DFT results

At the MACE-MPA-0 (machine-learned potential) level, Li2TaNbO6 [R-3] (-1.2% (0001) biaxial strain) shows a strain-induced change in total energy of 2.540 meV/atom and a mean in-plane stress (negative in compression) of -3.113 GPa.
At the DFT-PBE level, Hf2PtNiGe2 [P-4m2] (-1% biaxial strain in the (001) plane) shows a strain-induced change in total energy of 2.481 meV/atom and a mean in-plane stress (negative in compression) of -2.164 GPa.
At the PET-OMat-S (machine-learned potential) level, Pt3NiSi4 [Pm] (+2% (010) biaxial strain) shows a strain-induced change in total energy of 6.185 meV/atom and a mean in-plane stress (negative in compression) of 3.276 GPa.
According to SevenNet-l3i5 (machine-learned potential), PtCd2Zn [P4/mmm] ([001] axis strained by +2%, remaining dimensions unchanged) has a strain-induced change in total energy of 3.373 meV/atom and a uniaxial normal stress (compression negative) of 2.817 GPa.
At the PET-OMat-S (machine-learned potential) level, HfZrN2 [P-6m2] ([1-100] axis strained by +1.6%, remaining dimensions unchanged) shows a strain-induced change in total energy of 4.119 meV/atom and a uniaxial normal stress (compression negative) of 6.864 GPa.
According to MACE-MPA-0 (machine-learned potential), delafossite-type CuTaN2 (+2.4% (0001) biaxial strain) has a strain-induced change in total energy of 18.81 meV/atom and a mean in-plane stress (negative in compression) of 9.408 GPa.
At the EDIP (force field) level, 39R-SiC [R3m] (-1.5% (11-20) biaxial strain) shows a strain-induced change in total energy of 7.221 meV/atom and a mean in-plane stress (negative in compression) of -7.489 GPa.
At the r2SCAN+D4 level, trigonal Te [P3_121] (+2% equibiaxial strain in (0001), other strain components zero) shows a strain-induced change in total energy of 2.538 meV/atom and a mean in-plane stress (negative in compression) of 0.587 GPa.
According to PET-OMat-S (machine-learned potential), γ′-Fe4C [Pm-3m] (under uniaxial strain of +2.4% in the [110] direction) has a strain-induced change in total energy of 1.818 meV/atom and a uniaxial normal stress (compression negative) of 2.194 GPa.
At the PET-OMat-S (machine-learned potential) level, Ti3VO8 [Cm] (+2% biaxial strain in the (001) plane, other dimensions held) shows a strain-induced change in total energy of 10.92 meV/atom and a mean in-plane stress (negative in compression) of 6.695 GPa.
According to PET-OMat-S (machine-learned potential), Ru11Rh [Amm2] (+1.2% (010) biaxial strain) has a strain-induced change in total energy of 7.861 meV/atom and a mean in-plane stress (negative in compression) of 7.357 GPa.
According to DFT-PBEsol, Rb4TiPtBr12 [P-3m1] (-0.8% (0001) biaxial strain) has a strain-induced change in total energy of 0.612 meV/atom and a mean in-plane stress (negative in compression) of -0.328 GPa.
At the PBE+SOC level, Hf2Zr4Ni3Pt3Ge6 [P-4m2] (+2.25% shear, axes [100] and [001]) (remark: doubtful: it includes the strain energy of another functional's geometry) shows a strain-induced change in total energy of 2.405 meV/atom.
According to revTPSS, Al2O3 [R3m] (+0.75% biaxial strain in the (0001) plane) has a strain-induced change in total energy of 1.588 meV/atom and a mean in-plane stress (negative in compression) of 4.026 GPa.
According to DFT (r2SCAN), Al3GaAs4 [P-43m] (+3% biaxial strain in the (111) plane) (remark: doubtful: it includes the strain energy of another functional's geometry) has a strain-induced change in total energy of 36.44 meV/atom.
According to DFT (LDA), Ta2NbN3 [R32] (+1.6% (10-10) biaxial strain) has a strain-induced change in total energy of 12.76 meV/atom and a mean in-plane stress (negative in compression) of 12.35 GPa.
At the PET-OMat-S (machine-learned potential) level, Pb2ZrTiO6 [P4mm] ([100] axis strained by +1.6%, remaining dimensions unchanged) shows a strain-induced change in total energy of 2.488 meV/atom and a uniaxial normal stress (compression negative) of 3.411 GPa.
At the PET-OMat-S (machine-learned potential) level, Zr2TaMoC4 [C2/m] (+1.5% biaxial strain in the (100) plane) shows a strain-induced change in total energy of 8.280 meV/atom and a mean in-plane stress (negative in compression) of 7.412 GPa.
According to DFT-PBEsol, SiGe [R-3m] (under uniaxial strain of -1% in the [11-20] direction) has a strain-induced change in total energy of 0.986 meV/atom and a uniaxial normal stress (compression negative) of -1.458 GPa.
At the DFT (LDA) level, HfNF [F-43m] (-1.2% uniaxial strain along [111]) shows a strain-induced change in total energy of 0.896 meV/atom and a uniaxial normal stress (compression negative) of -2.079 GPa.
According to DFT (r2SCAN), a sheet of WSSe (biaxially strained in plane by -1.6%) has a strain-induced change in total energy of 8.855 meV/atom and an average in-plane stress σ2D (+ tensile, − compressive) of -2.938 N/m.
At the DFT-PBEsol level, tetragonal HfO2 ([100] axis strained by +1.6%, remaining dimensions unchanged) shows a strain-induced change in total energy of 3.262 meV/atom and a uniaxial normal stress (compression negative) of 5.919 GPa.
At the revPBE level, rutile TiO2 ([001] axis strained by +3%, remaining dimensions unchanged) shows a strain-induced change in total energy of 13.07 meV/atom and a uniaxial normal stress (compression negative) of 12.54 GPa.
At the MACE-MPA-0 (machine-learned potential) level, MnTe [Cmcm] (+1.2% uniaxial strain along [010]) (remark: doubtful: it relaxed to a cell whose proportions differ from the given one's by over 8%) shows a strain-induced change in total energy of 0.472 meV/atom and a uniaxial normal stress (compression negative) of 0.524 GPa.